First-principles data

Within LDA, Al$_{0.67}$Sc$_{0.33}$N in the sodium chloride structure with Si occupying 4.17% of the cation positions and C occupying 4.17% of the anion positions (stress-free, one quasi-random Al30Sc16Si2C2N46 cell) (remark: the same calculation in r2SCAN+rVV10 missed its lab check) is found to have a total energy difference with respect to the wurtzite phase of 52.4 meV per formula unit.